Computed values

rev-vdW-DF2 gives Bi substituting for Mo in free-standing monolayer 2H-MoSe2 (remark: such values missed their lab check) an ε(−/2−) − E_v of 1.83 eV, an E_c − ε(−/2−) of -0.34 eV and a (-1/-2) charge transition level relative to the vacuum level of -3.70 eV.
rev-vdW-DF2 predicts that the SiHCl3 adsorbate on the silicon-terminated (10-12) face of NbSi2 already covered by 13.7 additional silicon atoms per square nanometer (1.53 nm² cell) (remark: this method missed its lab check on clean surfaces; the layer has a lower arrangement that the search missed) has an adsorption energy E_ads (negative = bound) of -0.49 eV.
PBEsol predicts that Al_4 on F-terminated TiN(111), F filling every site of the next N layer (lowest form found, unreacted with the surface) (remark: the same calculation in r2SCAN+rVV10 missed its lab check; rests on an intact structure that is metastable against reacting with the surface; an idealized termination) has an E_f/atom, referenced to the bulk metal of 1.99 eV, a cohesive energy per atom of the adsorbed cluster, including its bonding to the surface, vs. free atoms (positive = bound) of 1.82 eV and a fragmentation energy, N → 2 + 2 atoms, both fragments adsorbed of 2.42 eV.
ωB97X-D3(BJ) predicts that the gas-phase oxidative addition Mo(EtCp)2 + CH3OH → MoH(CH3O)(EtCp)2 has an entropy change of the reaction at 298 K and 1 bar of -214.3 J/(mol K) and a ΔZPE of reaction of 7.2 kJ mol⁻¹.